First-principles data

We ran r²SCAN on CuGaMgY in F-43m, no. 216 and found that its permittivity at 633 nm (ε1) is 0.83 and its permittivity at 633 nm (ε2) is 15.

When SrYMg4 in F-43m is calculated with r²SCAN, the permittivity at 633 nm (ε1) is -7.8 and the permittivity at 633 nm (ε2) is 5.8.